crystal; space group; method; result
CaTeO4; P21/c; r²SCAN; "hole eff. mass (c direction) 1.1 m_0; b-axis hole effective mass 1.6 m_0; m_h* (⊥ bc plane) 7.1 m_0"
LaMgPt4Ga2 intermetallic; R-3m; r²SCAN; "average La Bader charge 1.67 e; average Mg Bader charge 1.63 e; average Pt Bader charge -1.17 e; average Ga Bader charge 0.69 e"